DFT results

[r2SCAN+rVV10] N on S's site beside a vacancy of S across the layer in free-standing monolayer 2H-WS₂ (remark: not checked against measurements): binding energy (positive if they attract) (between neutral defects) = 0.46 eV
[r2SCAN+rVV10] manganese atom replacing tungsten next to a missing selenium atom in a free-standing 2H-WSe₂ monolayer (remark: not checked against measurements): binding energy (positive if they attract) (between neutral defects) = 0.92 eV
[rev-vdW-DF2] vacancy of Mo beside an adatom of H in free-standing monolayer 2H-MoS₂ (remark: not checked against measurements): binding energy (positive if they attract) (between neutral defects) = 2.19 eV
[RPBE] Al3Li (Pm-3m), Al vacancy (remark: not checked against measurements; its lowest form is Li vacancy plus Li on Al's site): binding energy (positive if they attract) (Li vacancy and Li on Al's site) = -0.01 eV
[HSE] O on N's site beside a vacancy of N in free-standing monolayer h-BN (remark: depends on the cell's size; not checked against measurements): binding energy (positive if they attract) (between neutral defects) = 3.15 eV
[HSE] Ti on Mo's site beside an adatom of H in free-standing monolayer 2H-MoSe2 (remark: the same atoms are lower as another defect; not checked against measurements): binding energy (positive if they attract) (between neutral defects) = 1.30 eV